Calculated properties

[CCSD(T)//ωB97X-D3(BJ)] gas-phase dissociation AlMe(dmae) → Al(dmae) + CH3, dmae: 2-dimethylaminoethoxo (remark: not checked against measurements): bond dissociation energy at 0 K = 1.81 eV
[B2GP-PLYP-D3(BJ)//ωB97X-D3(BJ)] gas-phase dissociation AsMe2(OtBu) → AsMe(OtBu) + CH3 (remark: not checked against measurements): bond dissociation energy at 0 K = 2.61 eV
[CCSD(T)//ωB97X-D3(BJ)] gas-phase dissociation Ni(MeCp)H → Ni(MeCp) + H (remark: not checked against measurements): bond dissociation energy at 0 K = 2.83 eV
[B2GP-PLYP-D3(BJ)//ωB97X-D3(BJ)] gas-phase dissociation WHEt5 → WEt5 + H (remark: not checked against measurements): bond dissociation energy at 0 K = 2.10 eV
[ωB97M-V//ωB97X-D3(BJ)] gas-phase dissociation TeH(NHtBu) → Te(NHtBu) + H (remark: not checked against measurements): bond dissociation energy at 0 K = 2.53 eV
[r²SCAN-D4//ωB97X-D3(BJ)] the gas-phase dissociation SiCl3(hmds) → SiCl2(hmds) + Cl, hmds: bis(trimethylsilyl)amido (remark: not checked against measurements): bond dissociation energy at 0 K = 4.49 eV
[B2GP-PLYP-D3(BJ)//ωB97X-D3(BJ)] the gas-phase dissociation LaCp2(SiH3) → LaCp2 + SiH3 (remark: not checked against measurements): bond dissociation energy at 0 K = 2.64 eV
[ωB97M-V//ωB97X-D3(BJ)] gas-phase dissociation CoEt(CO)4 → Co(CO)4 + C2H5 (remark: not checked against measurements; the double hybrid and the other functionals disagree): bond dissociation energy at 0 K = 1.46 eV
[CCSD(T)//ωB97X-D3(BJ)] removal of CO from gaseous W(CO)4 to leave W(CO)3 (remark: not checked against measurements): bond dissociation energy at 0 K = 1.78 eV
[ωB97M-V//ωB97X-D3(BJ)] gas-phase dissociation ScCp2(SH) → ScCp2 + SH (remark: not checked against measurements): bond dissociation energy at 0 K = 3.78 eV
[ωB97M-V//ωB97X-D3(BJ)] the gas-phase dissociation Hf(allyl)(NMe2)3 → Hf(NMe2)3 + allyl (remark: not checked against measurements): bond dissociation energy at 0 K = 3.07 eV
[r²SCAN-D4//ωB97X-D3(BJ)] gas-phase dissociation CrO2Et2 → Cr(O)Et2 + O (remark: not checked against measurements; the double hybrid and the other functionals disagree): bond dissociation energy at 0 K = 5.89 eV
[PBE0-D3(BJ)//ωB97X-D3(BJ)] the gas-phase dissociation CoCp(NMe3) → CoCp + NMe3 (remark: not checked against measurements): bond dissociation energy at 0 K = 1.37 eV